Simulation summary

Crystal & Space group & Method & Result \\
\hline
Li5SbS3I2 & Pnnm & r2SCAN meta-GGA & n(Sb 5s) per atom summed over filled states 1.8; barycentre of the filled part of the Sb 5s band referenced to the valence band edge E_v -7.97 eV; n(Sb 5p) per atom summed over filled states 2.5; n(S 3p) per atom summed over filled states 5.0; barycentre of the filled part of the S 3p band referenced to the valence band edge E_v -1.83 eV; n(I 5p) per atom summed over filled states 5.7 \\
Ca3PdIn3Ge2 & P-62m, #189 & r2SCAN meta-GGA & n(Ge 4s) per atom summed over filled states 1.5; occupied Ge 4s band center relative to the Fermi level -8.22 eV; n(Ge 4p) per atom summed over filled states 3.6; occupied Ge 4p band center relative to the Fermi level -2.05 eV \\